Computed values

Within Boltzmann equation in r²SCAN, Be5Te3Se2 in I-4m2 is found to have a coherence fraction κC/(κP + κC) at 300 K from r2SCAN BTE calculations of 0.26 %, a max/min LTC anisotropy at 300 K (DFT-r2SCAN + BTE) of 1.87, a lowest directional κL at 300 K (r2SCAN, phonon BTE) of 22.37 W/m·K, a mode-averaged phonon linewidth normalized by frequency at 300 K with the r2SCAN meta-GGA of 0.3 % and a κl,avg at T = 300 K (r²SCAN) of 35.35 W/m·K.

Within r2SCAN, LaBiS in P4/nmm is found to have a net spin moment of 0.00 μ_B/atom.

TiNbO3N in P21 was studied in r2SCAN, where its bulk modulus B equals 232 GPa.

Within PBEsol, Sc2TiNb2In in P4/mmm is found to have a formation enthalpy of -0.10 eV/atom.

LiVWS4 in Pmma was studied in r²SCAN+rVV10 with independent particles and HSE06's gap, where absorption reaches 1 per μm (remark: by direct transitions alone, 0.33 eV above the indirect gap), where its E(α = 1 μm⁻¹) equals 1.52 eV.

Be4SiAs in Cmmm was studied in Meep, on r²SCAN, where its wire grid polarizer contrast ratio at 365 nm equals 46.1 dB and its wire-grid polarizer transmittance at 365 nm equals 51 %.

TcAl2 in P6222 was studied in r2SCAN, where its formation enthalpy equals -0.48 eV/atom.

ZrI2 in P63/mmc (carriers: holes) was studied in a model fitted to full electron-phonon transport (PBEsol, on bands fitted to HSE06's, with spin-orbit coupling), where its maximum p-type power factor (direction-averaged, from a model fitted to full matrix elements) equals 140 μW/(cm K²).

Within HSE06, LiGaSn2N4 in I-42m is found to have a calculated minimum direct band gap of 1.93 eV, a D_calc of 5.88 g cm⁻³ and an E_compound − E_competing phases of 99 meV/atom.

Zr13Re2 in I4/m was studied in r2SCAN, where its mean atomic volume equals 21.9 Å3/atom.

Pb8Ti8O23 in Pm was studied in r²SCAN+U, where its mean atomic volume equals 13.3 Å3/atom.

Mg4CuAg3Sb4 in I-4c2 was studied in HSE06, where its calculated minimum direct band gap equals 0.68 eV.